First-principles data

| formula | space group | system | theory | result |
|---|---|---|---|---|
| PdCuAl2 | P4/mmm | on the lattice of PdCuZn2 | r²SCAN | D(E) averaged from about 0.2 eV below to about 0.2 eV above EF 0.214 states/eV per atom; average Fermi velocity 11.49 10⁵ m/s |
| orthorhombic Mg3Hf2ZrNi6 | No. 71 | - | r2SCAN+rVV10 | computed bandgap energy 0.00 eV |
| orthorhombic CdY2O4 | No. 63 | - | MACE-MPA-0 (machine-learned potential) | lowest Γ-point phonon frequency excluding acoustic modes (imaginary reported as negative) -34.06 cm-1 |
| triclinic RbBr3 (rubidium tribromide) | No. 2 | - | r²SCAN | lowest Γ-point phonon frequency excluding acoustic modes (imaginary reported as negative) 20.55 cm-1 |
| Al3P2As | Imm2 | - | GFN1-xTB (tight binding) | shear modulus (VRH average) 35.41 GPa; aggregate Young's modulus Y (VRH) 90.80 GPa; Voigt-Reuss-Hill Poisson ratio ν_VRH 0.282; empirically estimated Vickers hardness 5.347 GPa; polycrystalline longitudinal sound velocity 6.439 km/s; S-wave velocity of the polycrystalline material 3.547 km/s |
| tetragonal W2NbIr | No. 131 | - | GGA-PBEsol | formation energy per atom -0.16 eV per atom |
| hexagonal Rb2Ag2SeTe | No. 187 | ε_biax = -3% in the (10-10) plane, all other strains zero | vdW-DF3-opt2 | ΔE vs. the undeformed cell 12.18 meV per atom; avg. in-plane stress (+ = tension) -2.199 GPa |
| Mo2Ru4RhAl | R-3m | - | r2SCAN+SOC | D(E) averaged from about 0.2 eV below to about 0.2 eV above EF 0.491 states/eV per atom |
| tetragonal ZrCo2Si2 | No. 139 | - | GGA-PBEsol | D(E) averaged from about 0.2 eV below to about 0.2 eV above EF 0.506 states/eV per atom; direction-averaged Drude plasma frequency 4.403 eV; ħω_p,ab 3.688 eV; Drude plasma frequency for light polarized along c 5.563 eV; bulk resistivity × MFP, directional mean 12.34 10⁻¹⁶ Ω m²; resistivity–mean free path product in the basal plane 16.28 10⁻¹⁶ Ω m² |
| orthorhombic Ta3Rh5 | No. 38 | fixed Mo3Rh5 cell | HSE | computed bandgap energy 0.00 eV |
| rock salt calcium oxide | - | -2% (110) biaxial strain | BLYP+D3 | lowest Γ-point phonon frequency excluding acoustic modes (imaginary reported as negative) 286.4 cm-1 |
| tetragonal KAgO | No. 129 | - | HSE | computed bandgap energy 1.15 eV |
| β-cristobalite silica | No. 122 | under uniaxial strain of -1% in the [110] direction | BKS (force field) | ΔE vs. the undeformed cell 0.281 meV per atom; stress along the uniaxial loading direction (positive for tension) -0.406 GPa |
| orthorhombic TaVN2 | No. 36 | - | r2SCAN+SOC | formation energy per atom -1.33 eV per atom |
| orthorhombic TaNbMo2P4 | No. 25 | - | r²SCAN | formation energy per atom -0.87 eV per atom |
| orthorhombic SnCd2ZnO4 | No. 74 | - | GGA-PBEsol | formation energy per atom -1.02 eV per atom |
| orthorhombic Ca4AsPF2 | No. 25 | - | SevenNet-l3i5 (machine-learned potential) | formation energy per atom -2.17 eV per atom |
| tetragonal TiNbRu2 | No. 123 | shear strain of +3.6% between the [100] and [001] directions | HSE | D(E) averaged from about 0.2 eV below to about 0.2 eV above EF 0.537 states/eV per atom; average Fermi velocity 4.802 10⁵ m/s; ΔE vs. the undeformed cell 6.134 meV per atom; σ_shear 3.659 GPa |
| rock salt zirconium nitride | - | shear strain of +4.5% between the [001] and [110] directions | HISS | D(E) averaged from about 0.2 eV below to about 0.2 eV above EF 0.260 states/eV per atom; average Fermi velocity 12.34 10⁵ m/s; σ_shear 6.191 GPa |
| Ga4Se3S | P63mc | +2.4% biaxial strain in the (0001) plane, other dimensions held | r2SCAN+D3(BJ) | ΔE vs. the undeformed cell 10.97 meV per atom; avg. in-plane stress (+ = tension) 2.918 GPa |
| monoclinic ZrTiO4 (zirconium titanate) | No. 5 | -1.5% (001) biaxial strain | PET-MAD-S 1.6 (machine-learned potential) | ΔE vs. the undeformed cell 3.710 meV per atom; avg. in-plane stress (+ = tension) -3.132 GPa |
| rhombohedral Ca2Ni3Sn | No. 166 | - | GGA-PBEsol | second-order elastic constant C33 167.0 GPa; second-order elastic constant C44 27.94 GPa; direction-averaged Drude plasma frequency 4.115 eV; ħω_p,ab 3.287 eV; Drude plasma frequency for light polarized along c 5.404 eV; bulk resistivity × MFP, directional mean 12.96 10⁻¹⁶ Ω m² |
| ZrMoSe3Te | P3m1 | - | r2SCAN+rVV10 | ρ_calc 6.354 g cm⁻³; ⟨dNN⟩ 2.649 angstrom; a-axis lattice constant 3.517 angstrom; unit-cell parameter c 13.46 angstrom; mean Zr-site bond distance (CN = 6) 2.765 angstrom |
| rhombohedral Cd4SSeTe2 | No. 160 | at 3 GPa | revTPSS | D(E) averaged from about 0.2 eV below to about 0.2 eV above EF 0.222 states/eV per atom |